Experiment gives unstrained SnO2 (P42/mnm) a = 4.72, c = 3.17 Å. Experiment gives unstrained SnO2 (tetragonal, P42/mnm) a density of 6950 kg/m³ (293 K). When tetragonal rutile SnO2 (+2% biaxial strain in the (110) plane) is calculated with r2SCAN, the lattice constant a is 4.790 Å, the lattice constant c is 3.265 Å, the density is 6.684 g/cm³, the mean distance to the nearest neighbour is 2.074 Å, the shortest distance from Sn to its first shell of neighbours is 2.053 Å and the longest distance from Sn to its first shell of neighbours is 2.105 Å. We ran PBEsol on tetragonal CrNbN2 (P4/mmm) (spins ferromagnetic) and found that its magnetic moment is 0.56 μB/atom. When Na4MnN2S (P4/mmm) is calculated with r2SCAN, the density of states within about 0.2 eV of the Fermi level is 0.239 states/eV per atom. We ran MACE-MPA-0+D3(BJ) (machine-learned potential) on monoclinic ordered Hf0.5Zr0.5O2 (P2_1/m) (+3.38% shear strain between [001] and [010]) and found that its energy relative to the unstrained cell is 2.532 meV/atom and its shear stress is 2.083 GPa. Experiment gives LiBr (Fm-3m) a static permittivity of 13.23 (290 K). When rock-salt LiBr (Fm-3m) is calculated with PBEsol, the static dielectric constant is 12.4. We ran PBEsol on tetragonal Cs6CuZnCl10 (I-42m) and found that its calculated band gap is 0.00 eV. When tetragonal ZrMoN2 (P4/mmm) is calculated with PBEsol, the density of states within about 0.2 eV of the Fermi level is 0.615 states/eV per atom and the mean Fermi velocity is 5.060 10⁵ m/s. We ran LDA on cubic Tl2TeCl6 (Fm-3m) (+2% uniaxial strain along [001], other dimensions held) and found that its energy relative to the unstrained cell is 0.957 meV/atom and its uniaxial stress, positive in tension is 0.760 GPa.